Computed values

[r2SCAN] RuIrO4 (Cmmm, No. 65): phonon band center = 436 cm-1, Debye temperature from the first moment of the phonon density of states = 836 K, largest phonon DOS gap = 51 cm-1, zero-point energy correction = 81.1 meV per atom, mass-specific isochoric heat capacity at 298 K = 0.288 kJ/(kg K)
[r2SCAN+rVV10] anti-PbCl2-type cesium selenide: Cs phonon band center = 54 cm-1, Se phonon band center = 87 cm-1
[r2SCAN+U] NiSnTeO6 (P-31c): Ni phonon band center = 247 cm-1, Sn phonon band center = 200 cm-1, Te phonon band center = 263 cm-1, O phonon band center = 480 cm-1
[r2SCAN+U] vanadium(IV) carbonate (P21/c, No. 14): V phonon band center = 310 cm-1, C phonon band center = 984 cm-1, O phonon band center = 530 cm-1
[r2SCAN] CuCrHfS4 (Cm, No. 8): Cu phonon band center = 120 cm-1, Cr phonon band center = 215 cm-1, Hf phonon band center = 107 cm-1, S phonon band center = 266 cm-1
[r2SCAN+rVV10] Ba2BiFeS5 (Pnma): Ba phonon band center = 84 cm-1, Bi phonon band center = 78 cm-1, Fe phonon band center = 219 cm-1, S phonon band center = 210 cm-1
[r2SCAN] CsK2Sc(PO4)2 (P-3m1, No. 164): Cs phonon band center = 70 cm-1, K phonon band center = 133 cm-1, Sc phonon band center = 288 cm-1, P phonon band center = 643 cm-1, O phonon band center = 472 cm-1
[r2SCAN+rVV10] MnPS4 (C2/m, No. 12): phonon band center = 270 cm-1, Debye temperature from the first moment of the phonon density of states = 518 K, largest phonon DOS gap = 0 cm-1, zero-point energy correction = 50.2 meV per atom, mass-specific isochoric heat capacity at 298 K = 0.602 kJ/(kg K)
[r2SCAN] La4Zr3O12 (P-1, No. 2): La phonon band center = 144 cm-1, Zr phonon band center = 220 cm-1, O phonon band center = 385 cm-1
[r2SCAN+rVV10] alpha-triniobium octabromide: Nb phonon band center = 206 cm-1, Br phonon band center = 138 cm-1
[r2SCAN] TbMoB4 (Pbam, No. 55): Tb phonon band center = 144 cm-1, Mo phonon band center = 248 cm-1, B phonon band center = 606 cm-1
[r2SCAN+rVV10] Hg3AsS4Cl (P63mc): Hg phonon band center = 60 cm-1, As phonon band center = 167 cm-1, S phonon band center = 251 cm-1, Cl phonon band center = 117 cm-1
[r2SCAN] MgAlCrS4 (Imma, No. 74): Mg phonon band center = 270 cm-1, Al phonon band center = 277 cm-1, Cr phonon band center = 235 cm-1, S phonon band center = 266 cm-1
[r2SCAN] Hg2Ge2AsP3 (C2): phonon band center = 194 cm-1, Debye temperature from the first moment of the phonon density of states = 372 K, largest phonon DOS gap = 35 cm-1, zero-point energy correction = 36.0 meV per atom, mass-specific isochoric heat capacity at 298 K = 0.254 kJ/(kg K)
[r2SCAN] Sm4N2S3 (C2/m, No. 12): Sm phonon band center = 128 cm-1, N phonon band center = 463 cm-1, S phonon band center = 220 cm-1
[r2SCAN] hexagonal C40 titanium disilicide: Ti phonon band center = 277 cm-1, Si phonon band center = 274 cm-1
[r2SCAN] BaAuGa (P213, No. 198): Ba phonon band center = 73 cm-1, Au phonon band center = 80 cm-1, Ga phonon band center = 145 cm-1
[r2SCAN] Ti2CN (P4/mmm): Ti phonon band center = 281 cm-1, C phonon band center = 608 cm-1, N phonon band center = 524 cm-1
[r2SCAN+U] Ag6MnF12 (R-3, No. 148): phonon band center = 201 cm-1, Debye temperature from the first moment of the phonon density of states = 385 K, largest phonon DOS gap = 68 cm-1, zero-point energy correction = 37.3 meV per atom, mass-specific isochoric heat capacity at 298 K = 0.459 kJ/(kg K)
[r2SCAN] La3BeSbS7 (P63, No. 173): La phonon band center = 100 cm-1, Be phonon band center = 426 cm-1, Sb phonon band center = 126 cm-1, S phonon band center = 210 cm-1
[r2SCAN] B20 cobalt monosilicide (P213, No. 198): Co phonon band center = 240 cm-1, Si phonon band center = 343 cm-1
[r2SCAN] BaZnOS (Cmcm): Ba phonon band center = 95 cm-1, Zn phonon band center = 176 cm-1, O phonon band center = 320 cm-1, S phonon band center = 231 cm-1
[r2SCAN] CoV2S4 (C2/m, No. 12): phonon band center = 239 cm-1, Debye temperature from the first moment of the phonon density of states = 458 K, largest phonon DOS gap = 0 cm-1, zero-point energy correction = 44.4 meV per atom, mass-specific isochoric heat capacity at 298 K = 0.536 kJ/(kg K)
[r2SCAN] Cu3ScO6 (Cmmm, No. 65): Cu phonon band center = 263 cm-1, Sc phonon band center = 221 cm-1, O phonon band center = 451 cm-1